r2SCAN on HSE06 geometries gives sulfur substituting for oxygen adjacent to silicon substituting for hafnium in baddeleyite-type hafnium dioxide (charge state +1, total spin 1/2, O site with CN = 4 (avg. O–Hf 2.20 Å), point group ≈ C1) (remark: this charge is never the stable one) a sum of Hf atomic spin populations of 0.03 electrons, a sum of O atomic spin populations of 0.50 electrons, a sum of S atomic spin populations of 0.47 electrons and a sum of Si atomic spin populations of -0.01 electrons.